Simulation summary

BaAu2AlSn (space group P4/nmm), neutral Sn-on-Au antisite (9-fold site), 30-atom cell | r²SCAN | displacement d_max of the most displaced host atom: 0.245 Å
Y4AlCl5 (space group P-1), neutral Al interstitial, 30-atom cell | r²SCAN | displacement d_max of the most displaced host atom: 1.525 Å